{"compound": "dimer-reconstructed Si(100)-(2×1) surface with each dimer atom capped by one I", "system": "etch step (*Si)2(*SiI)SiI + I(g) → (*Si)2SiI2 + *SiI• (I• breaking the Si-Si dimer bond), 1.18 nm² cell", "method": "rev-vdW-DF2//r2SCAN+rVV10", "remark": "not checked against measurements; a ligand bridges two atoms, which the equation doesn't show; includes the strain of a crowded layer; its electronic state is in doubt; without the halogen atom's spin-orbit coupling", "E(product) − E(separated reactants) [eV]": 0.72}